| formula | space group | functional | bulk modulus [GPa] |
|---|---|---|---|
| W₃IrPt₂ | P4/mmm, no. 123 | DFT (PBEsol) | 336 |
| Pt₄NiPd₃Si₄ | I4̄2m, no. 121 | PET-OMat-S (machine-learned potential) | 190 |
| Cd₃Mg₃S₄Se₂ | P3m1, no. 156 | MACE-MPA-0 (machine-learned potential) | 48 |
| La₂CN₂O₂ | P3̄m1, no. 164 | PET-MAD-S 1.6 (machine-learned potential) | 99 |